| Crystal | Symmetry | System | Theory | Remark | Result |
|---|---|---|---|---|---|
| cubic Hg3BeS4 | P-43m | - | sX-LDA | - | calculated Eg 1.04 eV |
| trigonal Zr2N2S | P-3m1 | substitutional C impurity at the N site, 1 in every 12 substituted | HSE06 | - | calculated HOMO-LUMO gap 0.000 eV |
| rhombohedral Hf3Al2Sr3O12 | R3 | neutral Al-site vacancy (site 2 of 2), 40-site supercell | HSE06 | - | calculated widest band gap in the vicinity of the Fermi level 3.929 eV; calculated HOMO-LUMO gap 0.000 eV; total spin moment ms of the cell 3 Bohr magnetons; maximum site-projected spin moment 0.630 Bohr magnetons |
| tetragonal SnLaSe | P4/nmm | (100) face, 4.2 Å thick film | LDA | doubtful: it includes the strain energy of another functional's geometry | specific surface energy 0.67 J/m^2 |
| cubic Mn4MoTi | F-43m | substitutional Ag impurity at the Ti site, 1 in every 4 substituted | OFR2 | - | DOS within ~0.4 eV of EF 1.289 states/eV per atom |
| orthorhombic Ru2Os3CrV6 | Immm | - | LDA | doubtful: it includes the strain energy of another functional's geometry | formation enthalpy -0.25 eV/atom |
| monoclinic AlB2N3 | Pm | substitutional Sb impurity at the N site (site 4 of 6), 1 in every 36 substituted | LDA | doubtful: it includes the strain energy of another functional's geometry | ΔE_sub 11.19 eV |
| monoclinic ZnInLaTe3 | P21/m | - | HSE06 | - | mean atomic volume 36.1 Å³/atom |
| Ga6AlN7 | Cm | neutral N interstitial, 28-atom cell | HSE06 | - | calculated widest band gap in the vicinity of the Fermi level 2.127 eV; calculated HOMO-LUMO gap 2.127 eV; total spin moment ms of the cell 1 Bohr magnetons; maximum site-projected spin moment 0.387 Bohr magnetons |
| rhombohedral BiPt2Se3 | R-3m | substitutional Sn impurity at the Bi site, 1 in every 4 substituted | LDA | doubtful: it includes the strain energy of another functional's geometry | ΔE_sub -0.26 eV |
| Pb3Sn2SSe4 | I4/mmm | - | MACE-MPA-0 (machine-learned potential) | - | mean atomic volume 28.7 Å³/atom |
| tetragonal Rh3Ir | I4/mmm | - | r²SCAN+SOC | - | mean atomic volume 13.8 Å³/atom |
| HMnCl3 | P-1 | neutral Cl vacancy (site 1 of 3), 30-atom cell, from the pure elements | rVV10 | not the ground state | formation energy 2.26 eV |
| monoclinic Al2Ga2NP3 | Cm | (010) face, 5.5 Å thick film | HSE06 | - | ionization potential (IP) 5.78 eV |
| tetragonal Ag4Pd5Pt | P4/mmm | substitutional Ni impurity at the Pd site (site 1 of 3), 1 in every 20 substituted | PBEsol | doubtful | total spin moment ms of the cell 0.272 Bohr magnetons |
| hexagonal RhHfAs | P-62m | (10-10) face, 5.7 Å thick film | HSE06 | - | DOS within ~0.2 eV of EF 0.569 states/eV per atom |